Simulation summary

Formula	Space group	Functional	Result
RuCo4	I4/m, no. 87	DFT (PBEsol)	total magnetic moment per atom 0.71 μB/atom
K2LiAgPbO4	Cm, no. 8	DFT (PBEsol)	formation energy from the elements -1.12 eV per atom
CaFeGe2	Cmcm, no. 63	DFT (r2SCAN)	mean atomic volume 19.4 Å3/atom
LaOH	F-43m	LDA (VWN)	calculated band gap 3.33 eV